Calculated properties

rhombohedral LiLa2FeO6 in R-3, rhombohedral, Ag-for-Li substitution, 1 of 4 replaced by DFT (PBEsol) (remark: not the ground state) => M_tot per cell 12 μ_B, maximum spin magnetic moment on a single atom 2.197 μ_B